First-principles data

Sn₂AgMgSr(100) surface (#119), 13.8 Å film by r²SCAN+D3(BJ) → calculated band gap 0.00 eV
Ni₂Pt₂GeSi (#99), Ni_Si⁰, 24-atom cell, from the pure elements by MACE-MPA-0 (machine-learned potential) → formation energy 2.07 eV
anti-Ruddlesden-Popper Na₄OI₂ by DFT-HSE06 → calculated band gap 3.64 eV
Zn₂MgSe₂Te (#44) by DFT-HSE06 → calculated band gap 2.14 eV
Sn5GeS6, sheet by PBE0@PBE (remark: doubtful) → ionization potential 5.11 eV
Al₂PdMn (#123), Mn_Pd⁰, 32-atom cell by AM05 → density of states within about 0.4 eV of the Fermi level 0.607 states/eV per atom, spin polarisation near the Fermi level -29.91 %, net spin moment of the cell 20.39 μB, largest spin moment on one atom 2.683 μB
AlInTeS₂ (#8) by rVV10 → bulk modulus 34 GPa
Al₃IrNb₂, (10-10) slab, about 9 Å thick (on the ordered crystal's own axes) by DFT-PBEsol → density of states within about 0.2 eV of the Fermi level 0.504 states/eV per atom